Crystal	Space group	Case	Theory	Remark	Result
beta-Ga₂O₃	-	complex formed by a Zn-on-Ga substitution and a N-on-O substitution, +3 charge state, on 4-fold gallium and 3-fold oxygen sites, symmetry slightly lowered from Cs to C1	HSE06 at r²SCAN's lattice	-	mean N–O distance (defect N to 2 O neighbours) 1.357 angstrom
B4 ZnO	-	complex formed by a Na-on-Zn substitution and a N-on-O substitution, defect charge +4, C1 point symmetry	HSE06 at r²SCAN's lattice	further local modes may be missing	mean N–O distance (defect N to 2 O neighbours) 1.241 angstrom
argutite (GeO₂)	-	complex formed by a N-on-O substitution and an Al-on-Ge substitution, defect charge +4, C1 point symmetry	HSE06 at r²SCAN's lattice	the defect has a further local mode, which wasn't calculated; further local modes may be missing	mean N–O distance (defect N to 2 O neighbours) 1.250 angstrom; mean Al–O distance (defect Al to 3 O neighbours) 1.733 angstrom
monoclinic ZrO2	P21/c	Ga on Zr's site next to N on O's site, charge +4, at a 3-fold site of O, C1 symmetry	DFT-r2SCAN	the structure may be metastable in r2SCAN	mean N–O distance (defect N to 2 O neighbours) 1.243 angstrom; net μ_spin 0 μ_B
HfO₂	Pca2₁	complex formed by an Y-on-Hf substitution and a N-on-O substitution, net charge +2, oxygen site of coordination number 3, defect symmetry C1	DFT-r2SCAN	-	mean N–O distance (defect N to 2 O neighbours) 1.472 angstrom; net μ_spin 0 μ_B